CaPtGe (space group P213) by r2SCAN => E_form -0.94 eV/atom
CsYZnTe3 (space group Cmcm) by r2SCAN => E_form -1.32 eV/atom
Y2CS (space group R-3m) by r2SCAN => E_form -1.54 eV/atom
Mg2HgZnTe4 (space group I-4) by r2SCAN+rVV10 => E_form -0.67 eV/atom